First-principles data

formula	case	theory	remark	result
pristine Ru(0001)	reaction Hf(NMe2)4 → C8H23HfN4* + H* (by C-H scission; Hf(NMe2)4 = tetrakis(dimethylamido)hafnium) at a full inhibitor layer of isopropanol (bound by iPrOH → C3H7O* + ½ H2; 3.8 per nm²), less one molecule per cell,, 1.57 nm² cell, gas at 10 Pa	transition-state theory on rev-vdW-DF2//r²SCAN+rVV10	not checked against measurements; assumes that the H is carried off; no path to this product was searched; the inhibitors move aside, over an unknown barrier; with estimated vibrations	log10 of the net rate per site in s⁻¹, ignoring competing reactions (150 °C) -2.9; log10 of the net rate per site in s⁻¹, ignoring competing reactions (250 °C) -3.7; log10 of the net rate per site in s⁻¹, ignoring competing reactions (350 °C) -4.1
amorphous Al₂O₃ with 7.2×10¹⁴ OH/cm²	reaction O-H* + Mo(PhEt)2 → O-Mo(PhEt)(PhEt·H)* (Mo(PhEt)2 = bis(ethylbenzene)molybdenum) at a full inhibitor layer of ethanol (bound by EtOH + OH* → C2H5O* + H2O; 5.4 per nm²), 1.11 nm² cell, gas at 10 Pa	transition-state theory on HSE06-D3(BJ)//r²SCAN+rVV10	not checked against measurements; a spectator ligand has slipped on or left its metal; crowded by its periodic images; from a constrained structure, not a true saddle; one patch of a glass that a learned potential made; the product can fall back, so it assumes a further step that takes 1 s; the slab has a lower form; with estimated vibrations	log10 of the net rate per site in s⁻¹, ignoring competing reactions (150 °C) -50.9; log10 of the net rate per site in s⁻¹, ignoring competing reactions (250 °C) -44.3; log10 of the net rate per site in s⁻¹, ignoring competing reactions (350 °C) -39.8
amorphous Si3N4 with 4.3 NH2 and 4.3 NH per nm²	reaction NH2* + Hhfac → hfac* + NH3 (Hhfac = hexafluoroacetylacetone (enol)), 1.16 nm² cell, gas at 10 Pa	transition-state theory on rev-vdW-DF2//r²SCAN+rVV10	this method missed its lab check on sticking probabilities; a lower path may exist; its edge-sharing tetrahedra may be unusually reactive; one patch of a glass that a learned potential made; the slab has a lower form	log10 of the net rate per site in s⁻¹, ignoring competing reactions (150 °C) -2.8; log10 of the net rate per site in s⁻¹, ignoring competing reactions (250 °C) -2.5; log10 of the net rate per site in s⁻¹, ignoring competing reactions (350 °C) -2.3; log10 of the net rate per site in s⁻¹, ignoring competing reactions (450 °C) -2.2
TiN(111) covered by a complete O layer continuing the N sublattice, with H on one third of the O atoms	reaction O-H* + MoO2Br2 → O-MoO2Br* + HBr, 0.93 nm² cell, gas at 10 Pa	transition-state theory on optB88-vdW//r²SCAN+rVV10	r2SCAN+rVV10 missed its lab check on sticking probabilities; a structure isn't fully relaxed; crowded by its periodic images; the adsorbed molecule is an ion; the path was followed in a higher electronic state	log10 of the net rate per site in s⁻¹, ignoring competing reactions (150 °C) 2.3; log10 of the net rate per site in s⁻¹, ignoring competing reactions (250 °C) 2.0; log10 of the net rate per site in s⁻¹, ignoring competing reactions (350 °C) 1.5; log10 of the net rate per site in s⁻¹, ignoring competing reactions (450 °C) 1.2
amorphous SiO2 with 4.1 OH per nm²	reaction O-H* + HfCp(NMe2)3 → O-Hf(C5H5)(NMe2)2* + HNMe2 (HfCp(NMe2)3 = (cyclopentadienyl)tris(dimethylamido)hafnium) at a full inhibitor layer of benzotriazole (bound by benzotriazole + OH* → C6H4N3* + H2O; 2.1 per nm²), less one molecule per cell,, 1.45 nm² cell, gas at 10 Pa	transition-state theory on rev-vdW-DF2//r²SCAN+rVV10	not checked against measurements; from a constrained structure, not a true saddle; one patch of a glass that a learned potential made; the reference layer relaxed to a lower form; the slab has a lower form; with estimated vibrations	log10 of the net rate per site in s⁻¹, ignoring competing reactions (150 °C) 3.3; log10 of the net rate per site in s⁻¹, ignoring competing reactions (250 °C) 1.7; log10 of the net rate per site in s⁻¹, ignoring competing reactions (350 °C) 0.7
pristine W(110)	reaction Hf(NEtMe)4 → Hf(NEtMe)3* + NEtMe* (Hf(NEtMe)4 = tetrakis(ethylmethylamido)hafnium) at a full inhibitor layer of ethanol (bound by EtOH → C2H5O* + ½ H2; 6.7 per nm²), less one molecule per cell,, 1.48 nm² cell, gas at 10 Pa	transition-state theory on optB88-vdW//r²SCAN+rVV10	not checked against measurements; a higher saddle may lie on the way; a product has no bond to the surface, and might desorb; from a constrained structure, not a true saddle; the product can fall back, so it assumes a further step that takes 1 s; the reference layer relaxed to a lower form; with estimated vibrations	log10 of the net rate per site in s⁻¹, ignoring competing reactions (150 °C) -39.6; log10 of the net rate per site in s⁻¹, ignoring competing reactions (250 °C) -33.5; log10 of the net rate per site in s⁻¹, ignoring competing reactions (350 °C) -30.8
monoclinic HfO₂(1̄11) hydroxylated to 2.3 OH/nm² at terminal sites and 2.3 OH/nm² at bridging sites	reaction O-H* + SiMe3(NMe2) → O-SiMe3* + HNMe2 (SiMe3(NMe2) = (dimethylamino)trimethylsilane), 1.31 nm² cell, gas at 10 Pa	transition-state theory on optB88-vdW//r²SCAN+rVV10	r2SCAN+rVV10 missed its lab check on sticking probabilities; the adsorbed and transition states count from slightly different forms of the surface; the reference surface relaxed to a lower form	log10 of the net rate per site in s⁻¹, ignoring competing reactions (150 °C) 0.4; log10 of the net rate per site in s⁻¹, ignoring competing reactions (250 °C) -0.3; log10 of the net rate per site in s⁻¹, ignoring competing reactions (350 °C) -0.7; log10 of the net rate per site in s⁻¹, ignoring competing reactions (450 °C) -1.0